Crystal, System, Method, Remark, Oxygen-17 quadrupolar coupling C_Q [MHz], Electric-field-gradient (EFG) asymmetry η
InGaZnO4 in the amorphous phase, "O atom (bonded to 3 In and 1 Ga; 3.65 Å from the defect) at an O vacancy holding one H (charge +1; as H on metal; the missing O was bonded to 2 In and 2 Zn; nearest metals In at 2.0 Å, Zn at 2.2 Å, Zn at 2.2 Å, In at 2.6 Å and Zn at 3.2 Å)", r²SCAN, such values missed their lab check; a learned potential made the glass, -4.31, 0.83